Computed values

We ran HSE06 ΔSCF on r2SCAN geometries on Si on Hf's site next to interstitial H in monoclinic HfO2 (space group P21/c) (charge +1, atom: Hf with 7 O at 2.02 to 2.47 Å, 3.1 Å from the defect) (remark: such values missed their lab check, which had only other elements; the frozen core may make Hf's shifts 10 to 20% too large) and found that its binding-energy shift of the Hf 4f photoemission peak from its position in the defect-free material is 0.66 eV.
When the gas-phase reaction WCl5(thf) → WCl5 + THF (thf: tetrahydrofuran) is calculated with PBE0-D3(BJ), the R(W-O_LG) in the reactant, LG = leaving group is 2.141 Å, the overall Wiberg-Mayer bond order between the leaving ligand and the rest of the complex is 0.38, the relaxed bond stiffness (inverse compliance) of the bond being cleaved is 133 N/m, the Q<sub>Bader</sub>(L), L = leaving ligand, reactant geometry is 0.13 e and the bond snapping energy (electronic, unrelaxed fragments) is 174 kJ/mol.
We ran r2SCAN+rVV10 on WCl<sub>5</sub> adsorbate on Si(111) with a complete Si–H termination layer (coverage 0.87 per nm², intact) and found that its adsorption-induced deformation energy of the surface is 0.06 eV, its adsorbate contribution to the deformation energy is 0.27 eV, its interaction energy of adsorbate and substrate frozen in their adsorbed geometries is -0.72 eV, its nonlocal correlation contribution to the adsorption energy (dispersion) is -0.39 eV, its ΔE<sub>ZPE</sub> on adsorption is 0.02 eV and its top harmonic vibrational wavenumber of the adsorbate is 403 1/cm.
When the reaction C2H5O* + H* → EtOH at a full inhibitor layer of ethanol (bound by EtOH + OH* → C2H5O* + H2O; 5.4 per nm²) on amorphous Al2O3 with 7.2 OH per nm² (1.11 nm² cell) is calculated with r2SCAN+rVV10 (remark: one patch of a glass that a learned potential made; the slab has a lower form), the atoms-in-molecules (AIM) charge of the reacting Al atom at the transition state is 2.59 e and the atoms-in-molecules (AIM) charge of the reacting H atom at the transition state is 0.61 e.
When the fragmentation of adsorbed Ta(CH<sub>3</sub>O)<sub>2</sub> into Ta(CH<sub>3</sub>O) and CH<sub>3</sub>O adspecies on Al-terminated Al<sub>3</sub>Ta(110) is calculated with r2SCAN+rVV10//rev-vdW-DF2 (remark: this method puts whole depositions too far uphill), the reaction energy relative to isolated adsorbed species, without coadsorbate interactions is 0.24 eV.
When an O atom (bonded to 1 In, 1 Ga and 2 Zn; 3.08 Å from the defect) at an O vacancy holding one H (charge +1; as H on metal; the missing O was bonded to 1 Ga and 2 Zn; nearest metals Ga at 1.7 Å, Zn at 2.2 Å, Zn at 2.3 Å, Ga at 3.2 Å and Ga at 3.4 Å) in InGaZnO<sub>4</sub> in the amorphous phase is calculated with DFT (r2SCAN) (remark: not checked against measurements; a learned potential made the glass; without the cell's charged background, about 0.2 eV higher per unit of positive charge; with the core hole its sign may differ), the initial-state O 1s core-level binding energy shift relative to the O average in the defect-free film is -0.04 eV and the O 1s binding energy shift without final-state effects, relative to the same atom in the absence of the defect is 0.18 eV.
We ran DFT (r2SCAN) on the P21/c monoclinic phase of ZrO<sub>2</sub> with Sc dopants at 12.5% of cation sites and charge-neutralizing O vacancies at 3.12% of sites (stress-free, one quasi-random Zr28Sc4O62 cell) and found that its tr(ε^S)/3 (static, relative) is 19.4, its lowest principal low-frequency permittivity at constant strain, electronic plus ionic is 16.6, its middle eigenvalue of the static dielectric tensor at fixed strain is 20.3 and its highest principal component of the static clamped-strain permittivity is 21.2.
We ran r2SCAN+rVV10 on the etch reaction NiCl2(s) + 2 NMe3(g) → NiCl2(NMe3)2(g) of periodic bulk crystal of NiCl<sub>2</sub> (space group R-3m) and found that its overall reaction energy per removed atom is -0.10 eV.
When the gas-phase reaction VCp2 + HF → VCpF + CpH is calculated with ωB97M(2)//PBE0-D3(BJ) (remark: not checked against measurements; the saddle lies below the separated products; the barrier from the reactants' complex may be much higher), the enthalpy of activation at 298 K (one step, relative to separated reactants) is 77.7 kJ/mol.
When N<sub>i</sub> in cubic tantalum monocarbide (space group #225) (under 1 bar each of NH3 and H2, if no compound forms) is calculated with r2SCAN+rVV10 on rescaled r2SCAN geometries (remark: not checked against measurements), the base-10 logarithm of the solid solubility of nitrogen at 100 °C in atoms per matrix atom is -59.4, the base-10 logarithm of the solid solubility of nitrogen at 400 °C in atoms per matrix atom is -32.3 and the base-10 logarithm of the solid solubility of nitrogen at 800 °C in atoms per matrix atom is -19.5.
We ran DFT (r2SCAN) on an In atom (bonded to 6 O at 2.13 to 2.34 Å) (the higher in coupling of 2 such) in amorphous 5:1:3 indium-gallium-zinc oxide (defect-free, quenched sample 2) (remark: such values missed their lab check, which had only other elements; a learned potential made the glass) and found that its ¹¹⁵In quadrupolar coupling constant C_Q is 146 MHz and its electric-field-gradient (EFG) asymmetry η is 0.73.
When Cr3Si-type Nb<sub>3</sub>Si (r2SCAN structure) is calculated with PBEsol + Boltzmann transport with a constant mean free path (remark: the same calculation in r2SCAN missed its lab check; the lattice has imaginary phonons at 295 K in one or more functionals), the n<sub>H</sub>(295 K) from the magnitude of the mean Hall coefficient is 3.71 ×10²² cm⁻³ and the μ<sub>Hall</sub>/ℓ (T = 295 K, MFP ℓ in nm) is 1.83 cm² V⁻¹ s⁻¹.
We ran ωB97M-V//ωB97X-D3(BJ) on gaseous SnF3(thf) (name: trifluoro(tetrahydrofuran)tin) (remark: not checked against measurements) and found that its adiabatic ionization energy (AIE) is 7.41 eV.
We ran HSE06 ΔSCF on an O atom (bonded to 2 Hf at 1.91 to 1.99 Å with an angle of 158°; 2.6 Å from the defect's centre; 0.6 Å into the monoclinic HfO2 from the interface) at an O vacancy with added 2 H (charge -2; 1.2 Å into the monoclinic HfO2 from the interface) in a stack of m-HfO<sub>2</sub>(001) on a-SiO<sub>2</sub> (remark: atoms' shifts narrowly missed their lab check; one small model of the interface) and found that its O 1s core-level shift (CLS) referenced to the same atom in the defect-free cell is -1.00 eV.
We ran rev-vdW-DF2 on OH adsorbed on Ir(111) already carrying 7.8 CH adsorbates per square nanometre (1.03 nm² cell) (remark: this method missed its lab check on clean surfaces) and found that its formation energy relative to H<sub>2</sub>O(g) and H<sub>2</sub>(g) is 0.23 eV and its ΔE<sub>ads</sub> relative to the clean surface (positive = weaker adsorption) is 0.03 eV.
We ran PBEsol on HSE06 geometries on V<sub>C</sub>-V<sub>C</sub> in 3C-silicon carbide (3C polytype, charge +1, spin 1/2, about Cs symmetry, nucleus: Si with 4 C at 1.88 to 1.90 Å, 3.06 Å from the atom with the most spin, mean of 2 alike) (remark: the isotropic part lacks core polarization) and found that its isotropic part of the ²⁹Si hyperfine tensor is -5.73 MHz and its anisotropic ²⁹Si hyperfine constant b (A∥ = a + 2b) is -1.25 MHz.